Ir2ZnAl, (110) film, about 13 Å thick / DFT-r2SCAN / work function: 5.04 eV
Ga₂InAuLa(100) slab (Imm2), d_slab = 6.5 Å / DFT-PBEsol / work function: 3.99 eV
WCrB2 (I41md), (110) surface, 6.4 Å film / DFT-r2SCAN / work function: 4.85 eV
Zn₂CuRu(110) slab (Fm-3m), d_slab = 8.3 Å / DFT-HSE06 / work function: 4.54 eV
FeCo5Ni2 (I4/mmm), (100) surface, 3.5 Å film / PBEsol+SOC / work function: 4.69 eV
Sc₆SiSe₅(010) slab (C2/m), d_slab = 5.7 Å / DFT (LDA) / work function: 3.20 eV
ordered Hf₀.₄Zr₀.₆C(100) slab (C2/m), d_slab = 9.5 Å / DFT-PBEsol / work function: 3.59 eV
Sc₂S(10-10) slab (P6₃/mmc), d_slab = 5.9 Å / DFT-r2SCAN / work function: 3.44 eV